DFT results

We ran HSE06 hybrid DFT on GaAl7P2As6 [Pm] and found that its average volume per atom is 22.2 Å^3/atom.
We ran HSE06 hybrid DFT on trigonal Ba2 Ca1 S3 [P-3m1, trigonal] and found that its average volume per atom is 29.4 Å^3/atom.
When tetragonal Ir1 Y2 Zn1 [P4/mmm, tetragonal] is calculated with r2SCAN+rVV10, the density of electronic states g(E) within roughly 0.2 eV on either side of the Fermi level is 0.592 states/eV per atom.
When Fe4O5 [I4/m] is calculated with r2SCAN meta-GGA, the heat of formation is -1.47 eV/atom.
We ran DFT (PBEsol) on tetragonal Ag3 Al1 S4 [I-42m, tetragonal] and found that its density of electronic states g(E) within roughly 0.2 eV on either side of the Fermi level is 0.709 states/eV per atom.
When rhombohedral Pd1 Pt3 Te8 [R-3m, rhombohedral] is calculated with rMS-RPBEl (remark: doubtful: it includes the strain energy of another functional's geometry), the heat of formation is -0.39 eV/atom.
We ran PET-MAD-S 1.6 (machine-learned potential) on tetragonal Nb8 V1 [I4/mmm, tetragonal] (-2.4% uniaxial strain parallel to [001]) and found that its average volume per atom is 17.6 Å^3/atom.
When tetragonal Ba1 Pb3 Pd1 [I4mm, tetragonal] is calculated with HSE06 hybrid DFT, the average volume per atom is 30.0 Å^3/atom.